DFT results

formula	symmetry	system	functional	remark	result
Mo1 Si2	I4/mmm	Sn on the Mo site, chemical-potential range limited by precipitation of the pure elements or by vacancies forming spontaneously, without other compounds as competing phases	r²SCAN	not checked against measurements; may not be converged with the cell's size	solution energy of Sn under Mo-rich conditions, relative to bulk Sn 6.41 eV; solution energy of Sn under Si-rich conditions, relative to bulk Sn 5.00 eV
aqueous oxidation of the Si-Si bond of Si(OSiH3)(SiH3)(OH)-SiH3 (a cluster model of silicon with oxygen) by peracetic acid	-	1 M etchant, +3 explicit H2O, multi-step oxidation	r2SCAN-D4/SMD//B3LYP-D4	this method missed its lab check	maximum Gibbs energy rise from the reactants or any minimum to a later transition state at 25 °C 53.8 kJ mol⁻¹; per-bond log10 TST rate (rate in s⁻¹) for 1 M etchant at T = 25 °C 3.4
clean Co(0001) surface versus an a-SiO₂ surface with 4.1 OH groups per nm²	-	initial uptake of bis(cyclopentadienyl)cobalt after the inhibitor aniline (100 Pa; a layer with a one-molecule gap in each cell wherever it stays), precursor supplied at 10 Pa	transition-state theory on r2SCAN+rVV10 (no better than guessing on published processes)	this method missed its lab check on sticking probabilities; first steps on ideal surfaces, not a film's selectivity; one patch of a glass that a learned potential made; the slab has a lower form; this approach missed its lab check on selectivity; uptake on Co(0001) is rough	orders of magnitude by which uptake on Co(0001) is faster than on SiO₂ at 150 °C 5.8; orders of magnitude by which uptake on Co(0001) is faster than on SiO₂ at 250 °C 5.3; orders of magnitude by which uptake on Co(0001) is faster than on SiO₂ at 350 °C 5.0
GaN (wurtzite), Mg content 8.33% and Si content 8.33% of cation sites	-	fully relaxed, single Ga₄₀Mg₄Si₄N₄₈ SQS, single domain	r2SCAN+rVV10	-	electronic (clamped-ion) part of the piezoelectric coefficient e33 -0.79 C m⁻²; e33, ionic part 1.60 C m⁻²; elastic constant C33 without internal-strain relaxation 462 GPa
hydroxylated α-Al₂O₃(0001) surface with 15.3 bridging OH groups per nm²	-	band of the bend of OH bonded to two Al (the highest in wavenumber of 4 such; one mode per cell) at the reacting site before the step O-H* + SiMe3Cl → O-SiMe3* + HCl, simulation cell of 1.4 nm²	PBEsol	such values missed their lab check in r2SCAN+rVV10	harmonic normal-mode frequency 960 cm^-1
cluster of 4 Mo atoms on the clean Ti termination of TiN(111)	-	adsorption only, no surface reaction	RPBE	the same calculation in r2SCAN+rVV10 missed its lab check; the program warned about an electronic state; the slab's magnetism may be an artefact	energy of the heaped or upright form less the flat-lying form 1.16 eV
methylated amorphous SiO2 (a model of SiOCH), with 2.8 Si-CH3 and 1.4 OH per nm²	-	reaction Ru(PhEt)(Et-chd) → Ru(PhEt)* + Et-chd (Ru(PhEt)(Et-chd) = (1-ethyl-1,4-cyclohexadiene)(ethylbenzene)ruthenium), 1.45 nm² cell, gas at 10 Pa	transition-state theory on rev-vdW-DF2//r2SCAN+rVV10	this method missed its lab check on sticking probabilities; a lower path may exist; an upper limit; from a constrained structure, not a true saddle; one patch of a glass that a learned potential made; other bonds change too; the final products' energy is unknown; the product isn't quite the equation's; the slab may have a lower form; with estimated vibrations	log10(net TOF / s⁻¹) at 150 °C, without competing reactions -16.9; log10(net TOF / s⁻¹) at 250 °C, without competing reactions -14.2; log10(net TOF / s⁻¹) at 350 °C, without competing reactions -12.3; log10(net TOF / s⁻¹) at 450 °C, without competing reactions -10.9
an adlayer of SiH3 on Si/Ti-terminated C54-TiSi2(131) (axes a < b < c)	-	1.11 nm² cell	rev-vdW-DF2	-	work function at a coverage of 0.9 per nm² 4.60 eV; mean Bader charge per adsorbate at 0.9 per nm² -0.38 e; work function at a coverage of 1.8 per nm² 4.73 eV; mean Bader charge per adsorbate at 1.8 per nm² -0.33 e; work function at a coverage of 2.7 per nm² 4.78 eV; mean Bader charge per adsorbate at 2.7 per nm² -0.29 e
Cp adsorbed on Al-terminated Al3Ti(110)	-	-	rev-vdW-DF2	-	d(C_ads–Al_surf), shortest 2.28 Å; d_max(C-C) within the adsorbate 1.45 Å
(100)-oriented Si slab with a 2×1 reconstruction and every dimer atom singly terminated by H	-	one impact of a neutral 50 eV Ar atom, incident along the normal, on a line that passes 1.92 Å from Si 1.2 Å below the top and 0.14 Å from Si 2.5 Å below the top, slab at 0 K, at the moment of the greatest force on the projectile	r²SCAN	not checked against measurements; one trajectory, not a mean	potential energy change ΔE_pot from the resting slab and far-off projectile 24.43 eV
a-HfO₂ (6.7 OH/nm²)	-	reaction O-H* + HfCl4 → O-HfCl3* + HCl at a full inhibitor layer of ethanol (bound by EtOH + OH* → C2H5O* + H2O; 5.9 per nm²), less one molecule per cell,, 1.19 nm² periodic slab, gas held at 10 Pa	transition-state theory on r2SCAN+rVV10	not checked against measurements; one patch of a glass that a learned potential made; with estimated vibrations	log10(net TOF / s⁻¹) at 150 °C, without competing reactions -6.0; log10(net TOF / s⁻¹) at 250 °C, without competing reactions -5.1; log10(net TOF / s⁻¹) at 350 °C, without competing reactions -4.5
a free-standing (100) film of 6 cation layers cut from monoclinic (P21/c) ZrO2	-	with 2 × (O replaced by NH) on each face per 28 Å² cell	r2SCAN on r2SCAN+rVV10 geometries	not checked against measurements	surface formation energy (mean of both faces, relative to the crystal and free NH3 and H2O at 0 K) 2.80 J m⁻²; formation energy relative to bulk monoclinic P21/c and gas-phase NH₃ and H₂O at 0 K 805.5 meV per cation; formation energy per NH replacing one O of the pristine slab, using NH₃ and producing H₂O (negative if favorable) 0.921 eV